Simulation summary

According to r2SCAN meta-GGA, silicon carbide in P6_3mc, No. 186 (wurtzite structure, in shear on (10-10) along [-12-10], other stresses relaxed) has a shear modulus (at small strain) of 215 GPa.
According to r2SCAN meta-GGA, iridium oxide in P4_2/mnm, No. 136 (rutile-type structure, in shear on (010) along [001], other stresses relaxed) has a shear modulus (at small strain) of 117 GPa.
At the r2SCAN meta-GGA level, platinum dialuminide in Fm-3m, No. 225 (fluorite-type structure, in shear on (110) along [1-10], other stresses relaxed) shows a shear modulus (at small strain) of 36 GPa.
At the r2SCAN meta-GGA level, Rh in Fm-3m (in shear on (110) along [1-10], other stresses relaxed) shows a shear modulus (at small strain) of 127 GPa.